Within DFT-PBEsol, In2Ga3As3P2 in R3m is found to have an enthalpy of formation of -0.3 eV per atom.